GeSi2O6 [C222], -0.8% (001) biaxial strain | DFT (PBE) | ⟨σ_∥⟩ (tension positive): -0.783 GPa
HfPtSi [F-43m] | DFT (PBE) | lowest q = 0 optical phonon frequency ν_opt (minus sign if imaginary): 177.7 cm⁻¹ | mean electronic dielectric constant ε_∞: 15.65 | long-wavelength index of refraction (isotropic average): 3.956 | double refraction (n_e − n_o): 0.000
In2AuSb3 [Cm], Cm ordering | DFT (PBEsol) | volume per atom: 32.5 Å³ per atom
RuFe2Pt [P4/mmm], +1.6% uniaxial strain along [110] | DFT (PBEsol) | lattice constant a: 3.861 angstrom | c-axis lattice parameter: 3.447 angstrom | ρ_calc: 13.18 g/cc | average nearest-neighbor distance: 2.588 angstrom | minimum first-shell distance around Ru: 2.588 angstrom | first-shell Ru bond distance (max.): 2.746 angstrom
Ba3TaTi2O9 [P4/mmm], uniaxial strain ε = -4.5% along [100] | DFT (PBE) | theoretical E_gap: 0.00 eV
LiPb [Fd-3m] | r2SCAN meta-GGA (remark: without LO-TO splitting) | highest Γ-point phonon frequency: 201 cm⁻¹
Nb6CN2 [P-3m1], -1% (0001) biaxial strain | DFT (PBE) (remark: doubtful: the average over energy may be far from the value at the Fermi level itself, and can even change the other way) | electronic DOS in a window of about ±0.2 eV centered on the Fermi energy: 0.436 states/eV per atom
DyPtBi [F-43m], +0.5% biaxial strain in the (001) plane | DFT (PBE) (remark: doubtful: the cells may be in different spin or electronic states, so their differences needn't come from the stated change) | electronic DOS in a window of about ±0.2 eV centered on the Fermi energy: 2.539 states/eV per atom | Fermi velocity averaged over the Fermi surface: 0.619 10⁵ m/s | spin polarization near E_F: -90.48 % | maximum spin magnetic moment on a single atom: 4.734 μ_B | strain energy E_s: -13.56 meV/atom | ⟨σ_∥⟩ (tension positive): 0.508 GPa